DFT results

NaLiCuF6 (sodium lithium copper fluoride) [P312] by r2SCAN meta-GGA → formation energy -2.13 eV/atom
Cu5Ge (copper germanide) [C2/m] by DFT-LDA → electronic DOS in a window of about ±0.2 eV centered on the Fermi energy 0.296 states/eV per atom